Calculated properties

HSE predicts that MgSiO3 (Pbcn) has a lattice thermal conductivity in HSE06 at 300 K in the best direction of 7.52 W/(m K).